First-principles data

formula & symmetry & case & theory & remark & result \\
\hline
2H-aluminum nitride & - & $\mathrm{Mn_{Al}}$ center, charge +2, spin 1, about C3v symmetry, nucleus: Al with 4 N at 1.89 Å, 5.02 Å from the atom with the most spin & DD-PBE0 on HSE06 geometries & - & quadrupole coupling eQVzz/h of ²⁷Al -0.16 MHz; net spin on the atom (in its Voronoi cell) 0.000 electrons \\
theta-Al2O3 & C2/m & Si on Al's site next to Si on Al's site, charge +1, spin 1/2, on the Al site with 4 O at a mean 1.77 Å and the Al site with 4 O at a mean 1.77 Å, about Cs symmetry, nucleus: Al with 6 O at 1.86 to 2.00 Å, 3.31 Å from the atom with the most spin & HSE06 & this charge is never the stable one & quadrupole coupling eQVzz/h of ²⁷Al 3.54 MHz; field-gradient asymmetry η 0.23; net spin on the atom (in its Voronoi cell) 0.019 electrons; net s spin on the atom (in its PAW sphere) 0.008 electrons; net p spin on the atom (in its PAW sphere) 0.009 electrons; net d spin on the atom (in its PAW sphere) 0.003 electrons \\